First-principles data

We ran HSE06 + spin-orbit coupling on n-type conduction in SnAg2BaSe2S2 [C2, monoclinic] and found that its S (600 K, doping 1e+18 cm⁻³) is -427 μV/K, its S (600 K, doping 1e+19 cm⁻³) is -235 μV/K and its S (600 K, doping 1e+20 cm⁻³) is -84 μV/K.
When valence-band holes in BaSi6N8 [Imm2, orthorhombic] is calculated with r2SCAN + spin-orbit coupling, the S (600 K, doping 1e+18 cm⁻³) is 755 μV/K, the S (600 K, doping 1e+19 cm⁻³) is 556 μV/K, the S (600 K, doping 1e+20 cm⁻³) is 359 μV/K and the S (600 K, doping 1e+21 cm⁻³) is 168 μV/K.